{"formula": "TaCo2Al", "sg": "Fm-3m", "xc": "hybrid DFT (HSE06)", "net spin moment [Bohr magnetons per atom]": 0.5, "experiment": "saturation moment per atom = 0.375 μB (L2_1)"}
{"formula": "CrSbF6", "sg": "R-3", "xc": "PBEsol+SOC", "net spin moment [Bohr magnetons per atom]": 0.4}
{"formula": "Sm-Zn-Cu-Al compound Sm6Zn2CuAl3", "sg": "Cmmm, #65", "xc": "hybrid DFT (HSE06)", "net spin moment [Bohr magnetons per atom]": 2.8}
{"formula": "GdSiO", "sg": "C2/m, #12", "xc": "DFT (PBEsol)", "net spin moment [Bohr magnetons per atom]": 0.0}
{"formula": "InGaAlVAs4", "sg": "Pm, #6", "case": "+2.4% axial strain in the [100] direction", "xc": "DFT (LDA)", "net spin moment [Bohr magnetons per atom]": 0.2}
{"formula": "Rb2CrCl4", "sg": "I4/mmm", "xc": "OFR2", "net spin moment [Bohr magnetons per atom]": 0.6}
{"formula": "Cr-Mn-Pt compound CrMn2Pt", "sg": "P4/mmm, #123", "xc": "DFT (PBEsol)", "remark": "doubtful", "net spin moment [Bohr magnetons per atom]": 0.5}
{"formula": "Fr2MoAgCl6 (francium molybdenum silver chloride)", "sg": "Fm-3m, #225", "case": "using the Fr2MoAgBr6 cell parameters", "xc": "DFT (r2SCAN)", "net spin moment [Bohr magnetons per atom]": 0.3}
{"formula": "ZrVAs2 (zirconium vanadium arsenide)", "sg": "P63mc, #186", "case": "using the ZrTiAs2 cell parameters", "xc": "optB88-vdW", "net spin moment [Bohr magnetons per atom]": 0.4}
{"formula": "BaSrCaRuO6", "sg": "I-4", "xc": "hybrid DFT (HSE06)", "net spin moment [Bohr magnetons per atom]": 0.2}
{"formula": "BaReF6 (barium rhenium fluoride)", "sg": "R-3, #148", "xc": "DFT (PBEsol)", "net spin moment [Bohr magnetons per atom]": 0.4}
{"formula": "CsRhF6", "sg": "R-3", "xc": "DFT (LDA)", "net spin moment [Bohr magnetons per atom]": 0.2}